Rb2WF6 in P-3m1 by r2SCAN+U => tungsten site moment 0.95 μB, fluorine site moment 0.03 μB
Mg2Ru5SiP2 in P4/mbm by r2SCAN => unscreened Drude plasma energy 3.54 eV, lowest principal unscreened plasma frequency 2.83 eV, first (lowest) plasmon energy 22.20 eV, solar absorptivity of the opaque material 51 %, visible transmittance T_vis at a film thickness of 10 nm 30 %, hyperbolic bandwidth 0.00 eV
Y3Au2Al4 in C2/m by r2SCAN => yttrium 4d occupation number per atom 2.1, occupied Y 4d band center relative to the Fermi level -2.43 eV, gold 5d occupation number per atom 9.5, occupied Au 5d band center relative to the Fermi level -5.33 eV, aluminum 3p occupation number per atom 2.4, occupied Al 3p band center relative to the Fermi level -2.67 eV
Zr2Se in Pnnm by r2SCAN => elastic shear modulus 60.0 GPa, elastic modulus 155 GPa, Poisson ratio 0.29, crystal density 7.14 g/cm3, bulk modulus 125 GPa, universal anisotropic index 0.70